Within DFT-PBEsol, BeCu2SiSe4 in No. 25 (remark: doubtful: it relaxed to a cell whose proportions differ from the given one's by over 8%) is found to have an energy relative to the ordered I-42m structure of 32.30 meV/atom. Within DFT-PBEsol, YLu3Cu4C4 in No. 38 is found to have an energy relative to the ordered I-42m structure of -0.004 meV/atom. Cu3AsSe4 in No. 25 was studied in DFT-HSE06 (remark: doubtful: it includes the strain energy of another functional's geometry), where its energy relative to the ordered I-42m structure equals 98.52 meV/atom. Within TM, Cd2SnGeAs4 in No. 40 (remark: doubtful: it includes the strain energy of another functional's geometry) is found to have an energy relative to the ordered I-42m structure of 32.37 meV/atom. Within DFT-r2SCAN, In4AsSb3 in No. 7 is found to have an energy relative to the ordered I-42m structure of 2.048 meV/atom. CdHg2ZnS4 in No. 5 was studied in Stillinger-Weber (force field), where its energy relative to the ordered I-42m structure equals -1.343 meV/atom. AgCuAl2Se4 in No. 38 was studied in DFT-HSE06, where its energy relative to the ordered I-42m structure equals 8.535 meV/atom. Within PBEsol+D3(BJ), MgCu2GeTe4 in No. 38 (remark: doubtful: it includes the strain energy of another functional's geometry) is found to have an energy relative to the ordered I-42m structure of 47.37 meV/atom.